amorphous In-Ga mixed oxide with a molar In-to-Ga ratio of 3:1, O atom (bonded to 3 In and 1 Ga; 3.12 Å from the defect) at an O vacancy with one H 2.6 Å away (charge -1; as H on metal; the missing O was bonded to 3 In; the metals nearest to the vacant site are In at 1.6 Å, In at 2.2 Å, In at 2.5 Å, In at 2.8 Å and Ga at 3.0 Å)
functional: LAK on r2SCAN geometries
remark: such values missed their lab check; a learned potential made the glass; it may ionize in a larger cell; metals trap two of the electrons, and in HSE06 such forms are almost never as stable as charge +1
quadrupole coupling C_Q of ¹⁷O: 2.71 MHz

amorphous In-Zn mixed oxide with a molar In-to-Zn ratio of 1:1, O atom (bonded to 1 In and 2 Zn at 1.87 to 2.04 Å), defect-free, quenched sample 7
functional: HSE06 on r2SCAN geometries
remark: such values missed their lab check; a learned potential made the glass
quadrupole coupling C_Q of ¹⁷O: 3.71 MHz

amorphous In-Zn mixed oxide with a molar In-to-Zn ratio of 2:1, O atom (bonded to 2 In and 2 Zn; 2.93 Å from the defect) at an O vacancy holding one H (charge +1; as H on metal; the missing O was bonded to 4 In; nearest metals In at 2.1 Å, In at 2.2 Å, In at 2.4 Å, In at 2.8 Å and Zn at 3.7 Å)
functional: LAK on r2SCAN geometries
remark: such values missed their lab check; a learned potential made the glass; the structure isn't a minimum in HSE06
quadrupole coupling C_Q of ¹⁷O: 3.73 MHz

amorphous In-Ga mixed oxide with a molar In-to-Ga ratio of 1:2, O atom (bonded to 1 In and 2 Ga at 1.84 to 2.12 Å) (the higher in coupling of 2 such), defect-free, quenched sample 4
functional: HSE06 on r2SCAN geometries
remark: such values missed their lab check; a learned potential made the glass; the sign means little, as η is near 1
quadrupole coupling C_Q of ¹⁷O: 5.02 MHz

amorphous Ga-Zn mixed oxide with a molar Ga-to-Zn ratio of 1:5, O atom (bonded to 4 Zn; 3.39 Å from the defect) at interstitial H (charge -1; as a hydroxyl; nearest metals Zn at 2.3 Å, Zn at 2.4 Å, Zn at 2.6 Å, Ga at 2.6 Å and Zn at 2.6 Å)
functional: r2SCAN
remark: such values missed their lab check; a learned potential made the glass; metals trap two of the electrons, and in HSE06 such forms are almost never as stable as charge +1; includes a lasting rearrangement of the glass
quadrupole coupling C_Q of ¹⁷O: 2.00 MHz
field-gradient asymmetry η: 0.77

amorphous indium gallium zinc oxide with an atomic ratio of In:Ga:Zn = 1:4:1, O atom (bonded to 2 Ga and 1 Zn at 1.82 to 1.94 Å), defect-free, quenched sample 6
functional: HSE06 on r2SCAN geometries
remark: such values missed their lab check; a learned potential made the glass
quadrupole coupling C_Q of ¹⁷O: 5.67 MHz

amorphous indium gallium zinc oxide with an atomic ratio of In:Ga:Zn = 2:1:2, O atom (bonded to 1 In, 1 Ga and 1 Zn; 3.41 Å from the defect) at an O vacancy with one H 2.2 Å away (charge -1; as H on metal; the missing O was bonded to 1 In and 3 Zn; the metals nearest to the vacant site are Zn at 1.5 Å, In at 1.9 Å, Zn at 2.4 Å, Zn at 2.5 Å and Zn at 3.7 Å)
functional: r2SCAN
remark: such values missed their lab check; a learned potential made the glass; metals trap two of the electrons, and in HSE06 such forms are almost never as stable as charge +1
quadrupole coupling C_Q of ¹⁷O: 5.15 MHz
field-gradient asymmetry η: 0.22

amorphous InGaZnO4, O atom (bonded to 2 In, 1 Ga and 1 Zn; 3.37 Å from the defect) at interstitial H (charge +1; as a hydroxyl; nearest metals Ga at 2.3 Å, In at 2.5 Å, Zn at 2.5 Å, In at 2.8 Å and In at 3.4 Å)
functional: r2SCAN
remark: such values missed their lab check; a learned potential made the glass; includes a lasting rearrangement of the glass; the sign means little, as η is near 1
quadrupole coupling C_Q of ¹⁷O: -2.37 MHz
field-gradient asymmetry η: 0.94

amorphous indium gallium zinc oxide with an atomic ratio of In:Ga:Zn = 1:2:1, O atom (bonded to 2 Ga and 1 Zn at 1.81 to 1.95 Å), defect-free, quenched sample 6
functional: r2SCAN
remark: such values missed their lab check; a learned potential made the glass
quadrupole coupling C_Q of ¹⁷O: 4.85 MHz
field-gradient asymmetry η: 0.11

amorphous In-Ga-Zn oxide (In:Ga:Zn = 3:2:1), O atom (bonded to 2 In and 2 Ga; 3.39 Å from the defect) at an O vacancy holding one H (charge +1; as H on metal; the missing O was bonded to 2 In, 1 Ga and 1 Zn; nearest metals Ga at 1.9 Å, Zn at 2.1 Å, In at 2.3 Å, In at 2.7 Å and In at 3.2 Å)
functional: HSE06 on r2SCAN geometries
remark: such values missed their lab check; a learned potential made the glass
quadrupole coupling C_Q of ¹⁷O: 2.84 MHz

amorphous Ga-Zn mixed oxide with a molar Ga-to-Zn ratio of 5:1, O atom (bonded to 3 Ga at 1.81 to 2.03 Å), defect-free, quenched sample 4
functional: r2SCAN
remark: such values missed their lab check; a learned potential made the glass
quadrupole coupling C_Q of ¹⁷O: 5.25 MHz
field-gradient asymmetry η: 0.32

amorphous indium gallium zinc oxide with an atomic ratio of In:Ga:Zn = 2:1:3, O atom (bonded to 2 In and 2 Zn; 3.37 Å from the defect) at an O vacancy holding one H (charge -1; as H on metal; the missing O was bonded to 3 In; nearest metals In at 2.1 Å, In at 2.6 Å, In at 2.6 Å, Ga at 2.6 Å and Ga at 3.1 Å)
functional: LAK on r2SCAN geometries
remark: such values missed their lab check; a learned potential made the glass; the structure isn't a minimum in HSE06; it may ionize in a larger cell; metals trap two of the electrons, and in HSE06 such forms are almost never as stable as charge +1
quadrupole coupling C_Q of ¹⁷O: -1.78 MHz

amorphous indium gallium zinc oxide with an atomic ratio of In:Ga:Zn = 3:1:1, O atom (bonded to 2 Ga; to 2 In and 1 Ga without the defect; 3.73 Å from the defect) at interstitial H (charge -1; as a hydroxyl; nearest metals Zn at 2.4 Å, Zn at 2.7 Å, In at 2.7 Å, In at 2.9 Å and In at 2.9 Å)
functional: LAK on r2SCAN geometries
remark: such values missed their lab check; a learned potential made the glass; metals trap two of the electrons, and in HSE06 such forms are almost never as stable as charge +1; includes a lasting rearrangement of the glass
quadrupole coupling C_Q of ¹⁷O: -4.26 MHz

amorphous In-Ga-Zn oxide (In:Ga:Zn = 1:1:4), O atom (neighbours Zn at 1.95 Å (which has 4 O), Zn at 2.04 Å (3 O), Zn at 2.05 Å (4 O), In at 2.14 Å (5 O); 2.53 Å from the defect) at an O vacancy holding one H (charge +1; as H on metal; the missing O was bonded to 1 In and 3 Zn; nearest metals Zn at 1.8 Å, Zn at 1.8 Å, Zn at 2.0 Å, In at 2.4 Å and Ga at 3.6 Å)
functional: r2SCAN
remark: such values missed their lab check; a learned potential made the glass
quadrupole coupling C_Q of ¹⁷O: -2.30 MHz
field-gradient asymmetry η: 0.70

amorphous In-Ga mixed oxide with a molar In-to-Ga ratio of 2:1, O atom (bonded to 3 In and 1 Ga at 1.91 to 2.27 Å), defect-free, quenched sample 5
functional: HSE06 on r2SCAN geometries
remark: such values missed their lab check; a learned potential made the glass
quadrupole coupling C_Q of ¹⁷O: -1.73 MHz

amorphous In-Ga-Zn oxide (In:Ga:Zn = 3:1:2), O atom (bonded to 1 In, 1 Ga and 2 Zn; 3.67 Å from the defect) at interstitial H (charge -1; as a hydroxyl; nearest metals Zn at 2.4 Å, Zn at 2.5 Å, Ga at 2.9 Å, Ga at 3.2 Å and In at 3.3 Å)
functional: r2SCAN
remark: such values missed their lab check; a learned potential made the glass; it may ionize in a larger cell; metals trap two of the electrons, and in HSE06 such forms are almost never as stable as charge +1; includes a lasting rearrangement of the glass; the sign means little, as η is near 1
quadrupole coupling C_Q of ¹⁷O: 3.21 MHz
field-gradient asymmetry η: 0.93

amorphous indium gallium zinc oxide with an atomic ratio of In:Ga:Zn = 1:3:6, O atom (neighbours Ga at 1.86 Å (which has 4 O), Zn at 1.99 Å (4 O), Zn at 2.02 Å (3 O), Zn at 2.03 Å (5 O); 2.54 Å from the defect) at an O vacancy holding one H (charge +1; as H on metal; the missing O was bonded to 1 In, 1 Ga and 2 Zn; nearest metals Zn at 1.9 Å, Zn at 2.0 Å, Ga at 2.4 Å, In at 2.4 Å and Zn at 2.9 Å)
functional: r2SCAN
remark: such values missed their lab check; a learned potential made the glass
quadrupole coupling C_Q of ¹⁷O: -1.83 MHz
field-gradient asymmetry η: 0.87

Ga$_2$O$_3$ in the amorphous phase, O atom (bonded to 3 Ga; 2.71 Å from the defect) at an O vacancy (charge 0; the missing O was bonded to 3 Ga; nearest metals Ga at 1.4 Å, Ga at 1.6 Å, Ga at 2.3 Å, Ga at 3.1 Å and Ga at 3.6 Å)
functional: HSE06 on r2SCAN geometries
remark: such values missed their lab check; a learned potential made the glass
quadrupole coupling C_Q of ¹⁷O: 5.88 MHz

amorphous In-Zn oxide (In:Zn = 1:2), O atom (bonded to 2 In and 3 Zn at 2.00 to 2.49 Å), defect-free, quenched sample 3
functional: HSE06 on r2SCAN geometries
remark: such values missed their lab check; a learned potential made the glass
quadrupole coupling C_Q of ¹⁷O: 3.30 MHz

amorphous In-Ga-Zn oxide (In:Ga:Zn = 1:1:2), O atom (bonded to 4 Zn; 3.94 Å from the defect) at an O vacancy holding two H (charge +2; as one H on metal and a hydroxyl; the missing O was bonded to 2 In and 2 Zn; nearest metals Zn at 1.9 Å, In at 2.2 Å, In at 2.5 Å, Zn at 2.6 Å and Ga at 3.3 Å)
functional: LAK on r2SCAN geometries
remark: such values missed their lab check; a learned potential made the glass; the sign means little, as η is near 1
quadrupole coupling C_Q of ¹⁷O: -2.04 MHz

amorphous Ga-Zn mixed oxide with a molar Ga-to-Zn ratio of 1:1, O atom (bonded to 2 Ga and 2 Zn at 1.85 to 2.18 Å), defect-free, quenched sample 6
functional: r2SCAN
remark: such values missed their lab check; a learned potential made the glass
quadrupole coupling C_Q of ¹⁷O: 2.30 MHz
field-gradient asymmetry η: 0.27

amorphous In-Ga mixed oxide with a molar In-to-Ga ratio of 1:1, O atom (bonded to 3 In and 1 Ga; 2.71 Å from the defect) at interstitial H (charge +1; as a hydroxyl; nearest metals Ga at 2.3 Å, Ga at 2.5 Å, In at 2.7 Å, In at 2.8 Å and Ga at 3.3 Å)
functional: r2SCAN
remark: such values missed their lab check; a learned potential made the glass; includes a lasting rearrangement of the glass
quadrupole coupling C_Q of ¹⁷O: 1.79 MHz
field-gradient asymmetry η: 0.66

amorphous In-Zn oxide (In:Zn = 1:5), O atom (bonded to 3 In and 1 Zn; 3.86 Å from the defect) at an O vacancy with one H 3.5 Å away (charge -1; as H on metal; the missing O was bonded to 1 In and 3 Zn; the metals nearest to the vacant site are In at 1.6 Å, Zn at 1.9 Å, Zn at 2.6 Å, Zn at 2.6 Å and Zn at 3.0 Å)
functional: r2SCAN
remark: such values missed their lab check; a learned potential made the glass; metals trap two of the electrons, and in HSE06 such forms are almost never as stable as charge +1; includes a lasting rearrangement of the glass
quadrupole coupling C_Q of ¹⁷O: 1.91 MHz
field-gradient asymmetry η: 0.24

amorphous Ga-Zn oxide (Ga:Zn = 1:2), O atom (bonded to 3 Zn; 3.71 Å from the defect) at interstitial H (charge +1; as a hydroxyl; nearest metals Zn at 2.4 Å, Zn at 2.5 Å, Zn at 2.6 Å, Zn at 3.2 Å and Zn at 3.2 Å)
functional: LAK on r2SCAN geometries
remark: such values missed their lab check; a learned potential made the glass
quadrupole coupling C_Q of ¹⁷O: 3.37 MHz

amorphous indium gallium zinc oxide with an atomic ratio of In:Ga:Zn = 5:1:3, O atom (bonded to 2 In and 1 Ga; 3.09 Å from the defect) at an O vacancy (charge 0; the missing O was bonded to 2 In and 2 Zn; nearest metals Zn at 1.6 Å, Zn at 1.7 Å, In at 2.0 Å, In at 2.3 Å and Ga at 3.3 Å)
functional: r2SCAN
remark: such values missed their lab check; a learned potential made the glass; the structure isn't a minimum in HSE06
quadrupole coupling C_Q of ¹⁷O: 2.74 MHz
field-gradient asymmetry η: 0.20

amorphous In-Ga-Zn oxide (In:Ga:Zn = 2:3:1), O atom (bonded to 1 In and 3 Ga; 3.88 Å from the defect) at an O vacancy (charge 0; the missing O was bonded to 1 In and 2 Ga; nearest metals Ga at 1.6 Å, In at 1.7 Å, Ga at 2.2 Å, Zn at 2.9 Å and In at 3.1 Å)
functional: HSE06 on r2SCAN geometries
remark: such values missed their lab check; a learned potential made the glass
quadrupole coupling C_Q of ¹⁷O: -1.83 MHz

amorphous In-Zn mixed oxide with a molar In-to-Zn ratio of 5:1, O atom (bonded to 4 In; 3.52 Å from the defect) at an O vacancy holding one H (charge +1; as H on metal; the missing O was bonded to 3 In; nearest metals In at 2.1 Å, In at 2.3 Å, In at 2.4 Å, Zn at 3.1 Å and In at 3.8 Å)
functional: HSE06 on r2SCAN geometries
remark: such values missed their lab check; a learned potential made the glass
quadrupole coupling C_Q of ¹⁷O: 3.22 MHz

In$_2$O$_3$ in the amorphous phase, O atom (bonded to 4 In; 3.72 Å from the defect) at interstitial H (charge -1; as a hydroxyl; nearest metals In at 2.7 Å, In at 2.8 Å, In at 2.9 Å, In at 3.2 Å and In at 3.7 Å)
functional: r2SCAN
remark: such values missed their lab check; a learned potential made the glass; metals trap two of the electrons, and in HSE06 such forms are almost never as stable as charge +1
quadrupole coupling C_Q of ¹⁷O: 2.10 MHz
field-gradient asymmetry η: 0.54

amorphous In-Zn mixed oxide with a molar In-to-Zn ratio of 1:3, O atom (bonded to 2 In and 2 Zn at 1.94 to 2.24 Å), defect-free, quenched sample 5
functional: HSE06 on r2SCAN geometries
remark: such values missed their lab check; a learned potential made the glass
quadrupole coupling C_Q of ¹⁷O: -2.85 MHz

amorphous In-Ga mixed oxide with a molar In-to-Ga ratio of 1:5, O atom (bonded to 3 Ga; 3.88 Å from the defect) at an O vacancy (charge 0; the missing O was bonded to 3 Ga; nearest metals Ga at 1.4 Å, Ga at 1.7 Å, Ga at 2.8 Å, Ga at 3.1 Å and Ga at 3.3 Å)
functional: LAK on r2SCAN geometries
remark: such values missed their lab check; a learned potential made the glass; includes a lasting rearrangement of the glass
quadrupole coupling C_Q of ¹⁷O: 5.80 MHz

amorphous indium gallium zinc oxide with an atomic ratio of In:Ga:Zn = 5:1:6, O atom (bonded to 1 In, 1 Ga and 2 Zn; to 1 In, 1 Ga and 1 Zn without the defect; 2.16 Å from the defect) at an O vacancy (charge +2; the missing O was bonded to 4 Zn; nearest metals Zn at 2.0 Å, Zn at 2.1 Å, Zn at 2.1 Å, Zn at 2.3 Å and Ga at 3.3 Å)
functional: HSE06 on r2SCAN geometries
remark: such values missed their lab check; a learned potential made the glass
quadrupole coupling C_Q of ¹⁷O: 3.99 MHz

amorphous Ga-Zn mixed oxide with a molar Ga-to-Zn ratio of 2:1, O atom (bonded to 2 Ga and 1 Zn; 3.97 Å from the defect) at interstitial H (charge +1; as a hydroxyl; nearest metals Ga at 2.3 Å, Ga at 2.4 Å, Ga at 2.6 Å, Ga at 3.3 Å and Ga at 3.3 Å)
functional: r2SCAN
remark: such values missed their lab check; a learned potential made the glass
quadrupole coupling C_Q of ¹⁷O: 4.78 MHz
field-gradient asymmetry η: 0.89